Compound & Space group & experimental value & Method & Remark & Heat of formation [eV per atom] \\
\hline
Ta$_{3}$NaRb$_{2}$O$_{9}$ & P$\bar{3}$m1 & - & optB86b-vdW & doubtful: it includes the strain energy of another functional's geometry & -2.8 \\
Mg$_{2}$SrSb$_{2}$ & I4/mmm & - & DFT-r2SCAN & - & -0.8 \\
GaAl$_{5}$ & Cmmm & - & SG4 & - & 0.0 \\
Mn2PtB2 & Cmmm & - & LAK & doubtful: it includes the strain energy of another functional's geometry & -0.4 \\
PtRuMoNb & Pmmm & - & DFT-r2SCAN & - & -0.4 \\
Be2Cd2SeTe3 & Amm2 & - & DFT-r2SCAN & - & -0.5 \\
SrMg2O3 & Immm & - & revTPSS & doubtful: it includes the strain energy of another functional's geometry & -2.7 \\
VTaCSe$_{2}$ & P3m1 & - & r2SCAN+D3(BJ) & - & -0.8 \\
Cu$_{2}$GeTe$_{3}$ & P31m & Cu2GeTe3 (phase not stated): formation enthalpy -92 kJ/mol (298 K, EMF) & DFT-r2SCAN & - & -0.1 \\
WTaSiC$_{3}$ & P3m1 & - & PET-OMat-S (machine-learned potential) & - & 0.2 \\
CdMgSeTe & I212121 & - & PET-MAD-S 1.6+D3(BJ) (machine-learned potential) & - & -0.9 \\
MgAl2ZrO6 & P-3m1 & - & DFT-r2SCAN & - & -3.2 \\
Zn$_{2}$GeO$_{4}$ & I$\bar{4}$2m & - & AM05 & - & -1.5 \\
Zr3TiN4O2 & Cm & - & DFT (LDA) & doubtful: it includes the strain energy of another functional's geometry & -2.4 \\
Cu$_{2}$NiCo & I$\bar{4}$m2 & - & LAK & doubtful: it includes the strain energy of another functional's geometry & 0.1 \\
Ti6MoAlC4 & P-6m2 & - & DFT (LDA) & doubtful: it includes the strain energy of another functional's geometry & -0.7 \\
SrPd2In & P63/mmc & - & r2SCAN-L & doubtful: it includes the strain energy of another functional's geometry & -0.7 \\
W2SnSe5Te & Cm & - & optB88-vdW & - & -0.2 \\
AgInSTe & Cc & - & vdW-DF-C09 & - & -0.3 \\
Nb2VMn3Al6 & Imm2 & - & DFT-PBEsol & - & -0.2 \\
AgLaCaTe$_{3}$ & P2$_{1}$/m & - & DFT-r2SCAN & - & -1.5 \\
Pd9Al2Cd & P-3m1 & - & r2SCAN+rVV10 & - & -0.5 \\
TaRh2Zn & P4/mmm & - & vdW-DF2 & - & -0.5 \\
PtZrSe$_{2}$Te$_{2}$ & P3m1 & - & LAK & doubtful: it includes the strain energy of another functional's geometry & -0.8 \\
Hf2Au3Ag & P4mm & - & DFT-HSE06 & doubtful: it includes the strain energy of another functional's geometry & -0.4 \\
Sc$_{3}$In$_{3}$Sn$_{2}$GeAl$_{3}$ & P$\bar{1}$ & - & r2SCAN+SOC & doubtful: it includes the strain energy of another functional's geometry & -0.3 \\
Ti$_{2}$C & P$\bar{3}$m1 & - & WC & doubtful: it includes the strain energy of another functional's geometry & -0.7 \\
MgLaZn2Ga & I-4m2 & - & DFT-r2SCAN & - & -0.4 \\
Au$_{4}$S$_{4}$IBr$_{3}$ & P1 & - & r2SCAN+D3(BJ) & - & -0.2 \\
SnPb$_{2}$S$_{2}$Te & P$\bar{3}$m1 & - & DFT-PBEsol & - & -0.4 \\
ordered In$_{0.125}$Ga$_{0.875}$Sb & F$\bar{4}$3m & - & PET-OMat-S (machine-learned potential) & - & -0.1 \\
Al$_{2}$GaInP$_{2}$Sb$_{2}$ & P2 & - & SCAN+rVV10 & - & -0.3 \\